{"compound": "N hopping along O-Si⁴⁺-O in amorphous SiO2, model A (around 59: Si-O-Si 133° and 174°) at +4.5% strain", "method": "HSE06 (CP2K, on a learned potential's structure)", "ΔE_f referenced to the same atom in the Si crystal [eV]": 2.69, "net energy change on hopping [eV]": 1.21}
{"compound": "Bi diffusion hop via Si⁰–Si³⁺–O at the strained SiO₂/Si(001) interface (ε = +4.0%, model B, entry 5: d(Si–Si) = 2.34 Å, ∠Si–O–Si = 137°)", "method": "PET-MAD (a learned potential)", "ΔE_f referenced to the same atom in the Si crystal [eV]": 0.408, "migration energy [eV]": 0.89}
{"compound": "Ge migration along Si²⁺-O-Si³⁺ at the Si(110)/SiO₂ interface (model D, across site 12, Si-O-Si angle 134°)", "method": "PET-MAD (a learned potential)", "ΔE_f referenced to the same atom in the Si crystal [eV]": 3.56, "net energy change on hopping [eV]": 0.323}
{"compound": "germanium migrating along the O-Sn-O linkage with tin in place of Si(IV) at a rough interface between Si(001) and SiO₂ (around site 10, Si-O-Si angles of 128° and 127°)", "method": "PET-MAD (a learned potential)", "ΔE_f referenced to the same atom in the Si crystal [eV]": 0.0863, "net energy change on hopping [eV]": 2.96}
{"compound": "O hopping along Si³⁺-NH(for O)-Si⁴⁺ at a Si(001)/SiO2 interface, model A (across 2: Si-O-Si 124°) at +2.5% strain", "method": "PET-MAD (a learned potential)", "ΔE_f referenced to the same atom in the Si crystal [eV]": 3.24, "migration energy [eV]": 1.21}
{"compound": "Si hopping along Si⁰-Si³⁺-O at a Si(110)/SiO2 interface, model C (entry 79: Si-Si 2.34 Å, Si-O-Si 162°) at -5.0% strain", "method": "PET-MAD (a learned potential)", "ΔE_f referenced to the same atom in the Si crystal [eV]": 4.05, "migration energy [eV]": 0.415}
{"compound": "elementary Al diffusion step along Si⁰→Si²⁺→O at the rough interface of SiO₂ with (001)-oriented silicon (entry 55, 2.44 Å Si–Si bond, 160° Si–O–Si angle)", "method": "PET-MAD (a learned potential)", "ΔE_f referenced to the same atom in the Si crystal [eV]": 1.47, "net energy change on hopping [eV]": 0.092}
{"compound": "O→O hop of Pt across Si⁴⁺ at the (001) Si/SiO₂ interface (model A, site 16, θ(Si–O–Si) = 140°, 162°)", "method": "PET-MAD (a learned potential)", "ΔE_f referenced to the same atom in the Si crystal [eV]": 2.76, "migration energy [eV]": 2.31}
{"compound": "antimony hop along the Si¹⁺–O–Sn linkage, where Sn takes the place of Si⁴⁺, at the interface of (110)-oriented silicon with SiO₂ (model A, crossing path 34, Si–O–Si angle of 164°) subjected to +0.7% strain", "method": "r2SCAN (VASP, on a learned potential's structure, spin orbit: False)", "ΔE_f referenced to the same atom in the Si crystal [eV]": 2.69, "net energy change on hopping [eV]": -1.74}
{"compound": "C hopping along Si⁰-Si²⁺-O at a Si(001)/SiO2 interface, model B (entry 12: Si-Si 2.34 Å, Si-O-Si 138°) at +4.0% strain", "method": "PET-MAD (a learned potential)", "ΔE_f referenced to the same atom in the Si crystal [eV]": 1.42, "net energy change on hopping [eV]": 1.41}
{"compound": "P migration along the O–Si⁴⁺–O path in a-SiO₂ containing an oxygen vacancy under +1.0% strain (around site 105, Si–O–Si angles 144° and 167°)", "method": "PET-MAD (a learned potential)", "ΔE_f referenced to the same atom in the Si crystal [eV]": 4.22, "net energy change on hopping [eV]": -1.04}
{"compound": "As migration along the NH–Si⁴⁺–O pathway (NH in place of O) at the Si(111)/SiO₂ interface (model D, around site 31, Si–O–Si bond angles of 153° and 164°)", "method": "PET-MAD (a learned potential)", "ΔE_f referenced to the same atom in the Si crystal [eV]": 4.47, "net energy change on hopping [eV]": 0.410}
{"compound": "S hopping along Si⁴⁺-NH(for O)-Si⁴⁺ in amorphous SiO2, model A (across 31: Si-O-Si 142°)", "method": "hybrid DFT (HSE06)", "ΔE_f referenced to the same atom in the Si crystal [eV]": 0.435, "net energy change on hopping [eV]": -0.0999}
{"compound": "arsenic diffusion hop along Si³⁺-O-Si³⁺ bridge 14 (∠Si-O-Si = 136°) in model A of the SiO₂/Si(111) interface", "method": "r2SCAN (CP2K, relaxed)", "ΔE_f referenced to the same atom in the Si crystal [eV]": 3.28, "migration energy [eV]": 0.332}
{"compound": "B jump along Si(0)–Si(III)–O in Si(110)/SiO₂ interface model A (entry 1, d(Si–Si) = 2.33 Å, ∠Si–O–Si = 125°)", "method": "PET-MAD (a learned potential)", "ΔE_f referenced to the same atom in the Si crystal [eV]": 2.45, "migration energy [eV]": 1.63}
{"compound": "B migration along the Si⁰-Ge-O path with Ge replacing Si²⁺ at the Si(001)/SiO₂ interface (model A, entry 32, Si-Si bond length 2.36 Å, Si-O-Si bond angle 142°)", "method": "hybrid DFT (HSE06)", "ΔE_f referenced to the same atom in the Si crystal [eV]": 3.20, "net energy change on hopping [eV]": -1.51}